Calculated properties

Within PBEsol, ScAlGe (Cmcm) (crystal structure from r2SCAN, cell edges a, c, b in order of increasing length) is found to have a G/A (ballistic) across (111) of 0.419 ×10¹⁵ S/m². W (bcc) sigma-5 (310)[001] symmetric tilt boundary containing C (1 solute atom per 0.79 nm²) was studied in RPBE (remark: the same calculation in r2SCAN missed its lab check), where its minimum segregation energy over all sites, relative to an interstitial site in bulk W (negative if bound) equals -2.59 eV. Within HSE06 ΔSCF on r²SCAN+rVV10 geometries, an N atom (in C3H10N, which has no bond to the surface; bonded to 2 H and 2 C; donating 2 H bonds to O) of reacted HNEtMe (turned into C3H10N (with H from the slab, with no bond to the surface)) on (101) surface of α-cristobalite SiO2 with a single-silanol density of 4.9 nm⁻² (areal coverage of 0.61 per square nanometer) (remark: not checked against measurements; other products may be lower) is found to have a core-level N 1s binding-energy shift (relative to N bonded to H and 2 C in gaseous HNEtMe) of 2.29 eV. a Pca2_1 HfO2 (110) slab in vacuum (8 cation layers) (clean slab at -3% equibiaxial strain, polar axis along [001]) was studied in r²SCAN on r²SCAN+rVV10 geometries (remark: not checked against measurements; it may have no barrier to the lower form; only metastable), where its γ_surf (mean of both faces, relative to the equally strained crystal) equals 2.00 J m⁻², its ΔE vs. unstrained bulk m-phase (P21/c) equals 705.4 meV per cation and its vacuum-level difference ΔE_vac between the two sides (absolute value) equals 0.01 eV. Within ωB97M-V without VV10//ωB97X-D3(BJ), gaseous MoBr3 (name: molybdenum tribromide) is found to have a permanent dipole moment of 0.00 D. Within r²SCAN, an O atom (bonded to 3 Ga; 3.23 Å from the defect) at interstitial H (charge +1; as a hydroxyl; nearest metals Ga at 2.5 Å, Ga at 2.5 Å, Zn at 2.6 Å, Zn at 2.9 Å and Ga at 3.1 Å) in amorphous Ga-Zn-O with Ga:Zn = 5:1 (remark: such values missed their lab check; a learned potential made the glass) is found to have a C_Q (e²qQ/h) of ¹⁷O of 4.75 MHz and an asymmetry parameter η of the electric field gradient tensor of 0.68. the reaction CH3CHC(O)CHCCHCHCH* + O* → CH3CHC(O)CHCCHCHC* + OH* on Ru(0001) was studied in harmonic transition-state theory on RPBE//rev-vdW-DF2, where its log10 of the forward rate coefficient in s⁻¹ per surface site at 200 °C, for unit coverages of the reactants equals -1.6, its log10 of the forward rate coefficient in s⁻¹ per surface site at 300 °C, for unit coverages of the reactants equals 1.0, its log10 of the forward rate coefficient in s⁻¹ per surface site at 400 °C, for unit coverages of the reactants equals 2.8 and its log10 kb (s⁻¹ per site, unit coverages) at 300 °C equals 4.2. Within ωB97M-V/SMD//B3LYP-D4, hydrolytic cleavage of the silicon–oxygen bond of the SiO2 model compound SiF3-OSi(OH)2F facilitated by aqueous H3PO4 (3 extra explicit H2O, [etchant] = 1 M, associative pathway) (remark: this method missed its lab check; no saddle was found, so a constrained structure stands in for it) is found to have a Gibbs energy of activation Δ‡G for TS1 measured from the isolated reactants (formation of the Si-O bond, 25 °C) of 38.6 kJ mol⁻¹. perovskite SrTiO3 with 1 Mg_Ti and 2 Nb_Ti substitutions in 4 formula units (most stable configuration found, fully relaxed, P1 symmetry, pseudocubic a ≤ b ≤ c) was studied in LDA (remark: not checked against measurements), where its cell length a equals 3.910 Å, its unit cell parameter b equals 3.920 Å, its length of lattice vector c equals 3.929 Å, its V per formula unit equals 60.23 Å³, its mean angle subtended at a shared anion by adjacent octahedral cations equals 164.0 ° and its maximum deviation from 90° of the angles between lattice vectors equals 0.2 °. Within PBEsol, randomly distributed N interstitials in Cu (Fm-3m) (c = 12.0/100 per lattice site) is found to have a typical N–N nearest-neighbor distance of 2.76 Å, a typical separation of N from its nearest Cu neighbour of 1.86 Å and a typical Cu–Cu nearest-neighbor distance of 2.48 Å. Within detailed balance with unit sticking on optB88-vdW//rev-vdW-DF2, NH3 on Al-terminated RuAl(100) (remark: the same calculation in rev-vdW-DF2 missed its lab check on binding energies) is found to have a log10 k_des (s⁻¹) at 200 °C of 6.4, a log10 k_des (s⁻¹) at 300 °C of 7.9 and a log10 k_des (s⁻¹) at 400 °C of 8.9. Within ωB97X-D3(BJ), the gas-phase reaction SiCl(CH3)3 + B(OH)(OSiH3)2 → Si(CH3)3(OB(OSiH3)2) + HCl (second reactant: a molecular model of boron's hydroxyl; surface modeled: silica) is found to have a reaction entropy ΔSr (298 K, 1 bar) of -27.1 J/(mol K) and a reaction zero-point energy change ΔE_ZPE of -11.4 kJ mol⁻¹. The reaction F* + aniline → NHPh* + HF on Al2O3 (amorphous, 7.2 surface F per nm²) (cell footprint 1.11 nm², gas pressure set to 10 Pa) was studied in transition-state theory on r²SCAN+rVV10 (remark: this method missed its lab check on sticking probabilities; includes a rearrangement of the surface; one patch of a glass that a learned potential made; the slab has a lower form), where its Ea(from adsorbed state, 250 °C) in the Arrhenius rate law equals 2.17 eV, its log10(ν / s⁻¹) of the reaction out of the adsorbed state at 250 °C equals 13.0 and its log10 of the forward rate constant from the adsorbed state (s⁻¹) at 250 °C equals -7.9. Within CCSD(T)//ωB97X-D3(BJ), the gas-phase DEA pathway of ZrO(OH) with ZrO⁻ as the ionic fragment and OH as the neutral fragment (remark: not checked against measurements) is found to have a reaction threshold energy from thermochemistry at 0 K of 3.92 eV. A copper interstitial in HfZrO4 (P-1) (ordered alloy) was studied in DD-RSH-CAM, where its dNN(Cu–O) at q = +3 equals 1.78 Å, its dNN(Cu–O) at q = +2 equals 1.89 Å, its dNN(Cu–O) at q = +1 equals 1.92 Å and its dNN(Cu–O) at q = -1 equals 1.94 Å. Randomly placed interstitial H atoms in RhAl (Pm-3m) (11.8 per 100 lattice sites) was studied in PBEsol, where its DOS at EF equals 0.37 states/(eV atom). The reaction Si2Cl6(g) → SiCl3* + SiCl3* (dissociative adsorption; the two halves go to the two atoms of one dimer) at whichever two nearby dimer atoms give the lowest path (bare Si and bare Si) on clean Si(001)-2×1 (2.36 nm² cell) was studied in HSE06-D3(BJ)//r²SCAN+rVV10 (remark: not checked against measurements), where its energy of the product relative to the separated reactants equals -3.28 eV. Within harmonic transition-state theory on rev-vdW-DF2, the dissociation of adsorbed Al(C2H5)(acac) into adsorbed Al(C2H5) and adsorbed acac on Al/Co-terminated CoAl(110) (acac: acetylacetonate) (remark: this method missed its lab check on barriers; the program warned about an electronic state; the saddle has no imaginary mode on a rigid slab; DFT didn't follow the whole path) is found to have a log10 of the forward rate coefficient in s⁻¹ at 200 °C of 5.0, a log10 of the forward rate coefficient in s⁻¹ at 300 °C of 6.5 and a log10 of the forward rate coefficient in s⁻¹ at 400 °C of 7.6. Within HSE06, monoclinic (P21/c) Hf0.25Zr0.75O2 with uncompensated vacancies on 6.25% of the O sites (stress-free, one quasi-random Zr24Hf8O60 cell) (remark: not checked against measurements) is found to have a theoretical electronic band gap (counting any defect levels) of 1.39 eV. Sc on Ga's site next to interstitial H in wurtzite GaN (P63mc) (net spin 1 μB at charge 0 and 0 μB at charge -1) was studied in HISS + one-dimensional multiphonon theory with HSE06 coupling (remark: one charge is never the lowest (negative U); the pair isn't bound at some charges; other routes probably dominate; such values missed their lab check badly, and real capture can be far faster), where its hole-capture cross section of the -1 charge state at room temperature, direct multiphonon process equals 4.4e-17 cm². Within CCSD(T)//ωB97X-D3(BJ), gaseous CF2Br (name: bromodifluoromethyl radical) is found to have a first adiabatic ionization energy of 8.36 eV. The reaction O-H* + Ru(tmm)(CO)3 → O-Ru(CO)3(tmm·H)* (Ru(tmm)(CO)3 = tricarbonyl(trimethylenemethane)ruthenium) on amorphous WO3 with 4.1 OH/nm² (model of the native oxide on W) (slab cell with a surface area of 1.46 nm²) was studied in optB88-vdW//r²SCAN+rVV10 (remark: r2SCAN+rVV10 missed its lab check on barriers; one patch of a glass that a learned potential made), where its activation barrier relative to the adsorbed state equals 0.96 eV and its TS energy relative to separated reactants equals 0.12 eV. A Zn atom (bonded to 3 O; to 4 O without the defect; 1.83 Å from the defect) at an O vacancy (charge 0; the missing O was bonded to 1 In, 1 Ga and 2 Zn; nearest metals Ga at 1.7 Å, Zn at 1.8 Å, Zn at 1.9 Å, In at 2.6 Å and Ga at 3.3 Å) in amorphous indium gallium zinc oxide with an atomic ratio of In:Ga:Zn = 3:1:2 was studied in HSE06 on r²SCAN geometries (remark: such values missed their lab check; a learned potential made the glass), where its C_Q (e²qQ/h) of ⁶⁷Zn equals -18.8 MHz. Within r²SCAN + harmonic transition-state theory, a Ge dangling bond back-bonded to three Ge atoms near the GeO2/Ge(001) interface (1.5 Å into the Ge from interface 2, total charge 0, reaction: Ge• + H2 → Ge-H + H) (remark: one path at one site in one model; the released atom ends up bonded, not free; the reactants have a lower arrangement; only H's modes are counted; no tunnelling; not checked against measurements) is found to have a kH/kD for the forward reaction at 125 °C of 4.4 and a kH/kD for the forward reaction at 400 °C of 2.8. Within PBE0-D3(BJ)//ωB97X-D3(BJ), gaseous IrOI2⁺ (singlet, cation of: diiodooxoiridium) (remark: a ground state's spin is unsure) is found to have a relative electronic energy of the triplet (singlet = 0) of 0.05 eV. Within RPBE + harmonic transition-state theory on rescaled rev-vdW-DF2 geometries and vibrations, outward diffusion of O at the Rh(111) surface (the most weakly bound atom of an adsorbed layer of 10.6 O atoms/nm² (6 per cell), with the others left on the surface, from its most stable site 2.15 to 4.3 Å deep to that up to 2.15 Å deep) (remark: not checked against measurements) is found to have a common logarithm of the first-order rate constant (s⁻¹) at 200 °C of -1.1, a common logarithm of the first-order rate constant (s⁻¹) at 300 °C of 1.4 and a common logarithm of the first-order rate constant (s⁻¹) at 400 °C of 3.1. the gas-phase dissociative electron attachment e⁻ + Ti(O)H → TiO⁻ + H was studied in ωB97M-V//ωB97X-D3(BJ) (remark: not checked against measurements), where its reaction threshold energy from thermochemistry at 0 K equals 1.44 eV. Within HSE06, amorphous In-Mg-O (In:Mg = 5:1) (remark: a learned potential made the glass; not checked against measurements) is found to have an In contribution to the conduction band minimum of 43 %, a Mg contribution to the conduction band minimum of 4 % and an O contribution to the conduction band minimum of 53 %. Within ωB97M-V//PBE0-D3(BJ), the gas-phase reaction Sb(SiMe3)3 + NH3 → Sb(SiMe3)2(NH2) + SiHMe3 (remark: not checked against measurements; the barrier from the reactants' complex may be much higher) is found to have a ΔH‡ (298 K), one step, relative to separated reactants of 242.5 kJ mol⁻¹, a Δ‡G (one step, 298 K, 1 bar, from separated reactants) of 283 kJ mol⁻¹, a Δ‡G (one step, 500 K, 1 bar, from separated reactants) of 312 kJ mol⁻¹ and a Δ‡G (one step, 700 K, 1 bar, from separated reactants) of 341 kJ mol⁻¹. Within r²SCAN, an In atom (bonded to 5 O; to 4 O without the defect; 3.88 Å from the defect) at interstitial H (charge +1; as a hydroxyl; nearest metals Zn at 2.4 Å, In at 2.6 Å, In at 2.7 Å, Ga at 2.9 Å and In at 3.4 Å) in amorphous InGaZnO4 of low density (5.53 g/cm³) (remark: such values missed their lab check, which had only other elements; a learned potential made the glass; includes a lasting rearrangement of the glass) is found to have a C_Q(¹¹⁵In) of -211 MHz and an asymmetry parameter η of the electric field gradient tensor of 0.04. The reaction SiH3CH3(g) → SiH3* + CH3* (dissociative adsorption) at two bonded surface atoms (bare Ge and bare Ge) on Ge(110) surface with its remaining dangling bonds terminated by H (lateral cell area of 1.36 nm²) was studied in transition-state theory on HSE06-D3(BJ)//r²SCAN+rVV10 (remark: r2SCAN+rVV10 missed its lab check on barriers), where its log10(rate/s⁻¹) per free site from the gas at 1 Torr, 300 °C equals -8.8, its log10(rate/s⁻¹) per free site from the gas at 1 Torr, 400 °C equals -7.3, its log10(rate/s⁻¹) per free site from the gas at 1 Torr, 500 °C equals -6.1, its log10 of the rate constant in s⁻¹ from the adsorbed state at 300 °C equals -2.9, its log10 of the rate constant in s⁻¹ from the adsorbed state at 400 °C equals -0.7 and its log10 of the rate constant in s⁻¹ from the adsorbed state at 500 °C equals 0.9. Within PBEsol on r²SCAN+rVV10 geometries, rutile TiO2 with 1 Ti replaced by Ga and 1 interstitial lithium in a supercell of 8 formula units (zero-stress geometry in P-1, lowest-energy atomic arrangement found, directions of the perfect rutile cell, taking a ≤ b) (remark: not checked against measurements) is found to have a mean Born dynamical charge of oxygen in the a direction of -2.70 e, an average Born effective charge of O along the b axis of -2.91 e, an average dynamical effective charge of oxygen in the c direction of -3.42 e, a mean Born dynamical charge of lithium in the a direction of 0.82 e, an average Born effective charge of Li along the b axis of 1.00 e and an average dynamical effective charge of lithium in the c direction of 0.94 e.